Computed values

According to r2SCAN, the scandium potassium selenide ScKSe<sub>2</sub> (R3m) has a cell volume per atom of 28.7 Å3/atom.

According to HISS, the lanthanum oxide La<sub>4</sub>O (Pm-3m) (-1.6% biaxial strain in the (110) plane) has a cell volume per atom of 28.4 Å3/atom.

At the PBEsol level, WCo2Ni (P4/mmm) shows a cell volume per atom of 11.3 Å3/atom.

According to vdW-DF2, lanthanum copper oxytelluride (P4/nmm) has a cell volume per atom of 22.7 Å3/atom.